Computed values

crystal, symmetry, theory, remark, magnetic moment [Bohr magnetons per atom]
Cu2EuLiP2, P-3m1, r2SCAN, -, 0.0
Au3Sb4Y3, I-43d, PBE, -, 0.0
ClKO3, P63mc, PBE, -, 0.0
Cu2HgS4Si, I-42m, HSEsol, -, 0.0
F4I2MnSr2, I4/mmm, r2SCAN+rVV10, -, 0.0
Cl3CrNa4Se, P4/nmm, r2SCAN, -, 0.0
GePtS, Pca21, r2SCAN, -, 0.0
KAlTe2, Pna21, HSEsol, -, 0.0
Co8MnTa3, P-4m2, r2SCAN, -, 1.2
ClFSn, Pnma, HSE06+D3, -, 0.0
Y2Ni3Zn14, R-3m, r2SCAN, -, 0.0
FeMnO5Sr2, P4/mmm, r2SCAN, the magnetic order is undecided, 0.0